According to LDA, Rb2AuCuSe2 in C2/m has a calculated smallest direct gap of 1.295 eV.

At the GGA-PBEsol level, α-magnesium sulfate (at 2.5 gigapascals) shows a calculated smallest direct gap of 5.881 eV.

At the GGA-PBEsol level, tetragonal Zr<sub>4</sub>Al in I4/m, #87 shows a lowest optical phonon at the zone centre (negative if imaginary) of 42.07 cm⁻¹.

At the HSE06 level, orthorhombic cesium lead bromide in Pnma, #62 (+0.8% axial strain in the [001] direction) shows a calculated band gap of 3.76 eV.

According to SevenNet-0 (machine-learned potential), orthorhombic Cu<sub>2</sub>CdHfS<sub>2</sub>Se<sub>2</sub> in Fmm2, #42 has a lowest optical phonon at the zone centre (negative if imaginary) of 40.05 cm⁻¹.

According to r²SCAN, rhombohedral ordered Cd<sub>0.75</sub>Zn<sub>0.25</sub>Te in R3m, #160 has a density of 5.649 g/cm³, a mean distance to the nearest neighbour of 2.766 Å, a lattice constant a of 4.553 Å, a lattice constant c of 44.86 Å and a mean distance from the Te site to its 4 nearest neighbours of 2.795 Å.

According to vdW-DF3-opt2, Cs₂AgIrCl₆ in Fm3̄m, No. 225 has a volume of 25.9 Å³/atom.

According to GGA-PBEsol, Cs3KRb2Au3Cl3 in Cm has a static permittivity of 6.3.

According to TASK, MgCN2 in R-3m has a calculated band gap of 5.25 eV.

According to GGA-PBEsol, rhombohedral CaYSeS in R3m, #160 has a lowest optical phonon at the zone centre (negative if imaginary) of 157.5 cm⁻¹.

At the GGA-PBEsol level, tetragonal BaPt<sub>2</sub>As in I-42d, #122 (at 0.5 gigapascals) shows a lowest optical phonon at the zone centre (negative if imaginary) of 10.86 cm⁻¹.

At the ωB97X level, AuInS2 in R-3m (+1% uniaxial strain along [0001]) shows a calculated smallest direct gap of 6.452 eV.